{"formula": "CCd₄F₄", "sg": "I4/mmm, no. 139", "xc": "r²SCAN", "mass density [g/cc]": 7.282, "average nearest-neighbor distance [Å]": 2.277, "cell parameter a [Å]": 4.584, "unit-cell edge length c [Å]": 11.67, "⟨d⟩ from the F site to its 4 NNs [Å]": 2.464}
{"formula": "MnNi₆Pt", "sg": "Fm3̄m, no. 225", "xc": "PBEsol", "mass density [g/cc]": 11.04, "average nearest-neighbor distance [Å]": 2.520, "cell parameter a [Å]": 7.128, "⟨d⟩ from the Mn site to its 12 NNs [Å]": 2.520}
{"formula": "CoFe₃MnPd₃", "sg": "P4̄m2, no. 115", "xc": "PBEsol", "mass density [g/cc]": 9.611, "average nearest-neighbor distance [Å]": 2.570, "cell parameter a [Å]": 3.700, "unit-cell edge length c [Å]": 7.579, "⟨d⟩ from the Fe site to its 12 NNs [Å]": 2.620}
{"formula": "Au₂F₆InSc", "sg": "Fm3̄m, no. 225", "xc": "PBEsol", "mass density [g/cc]": 7.584, "average nearest-neighbor distance [Å]": 2.234, "cell parameter a [Å]": 8.362, "⟨d⟩ from the Au site to its 12 NNs [Å]": 2.957}